Computed values

At the r2SCAN level, Bi$_{\mathrm{Sb}}$ in C2 P1 Sb1 Sc4 in P$\bar{6}$m2 (1 out of 4) shows a lattice constant a of 3.427 Å, a cell parameter along the c axis of 13.45 Å, an average distance from the dopant site to its 12 nearest neighbors of 3.309 Å and a ΔV$_{atom}$/V$_{atom}$ of 0.699 %.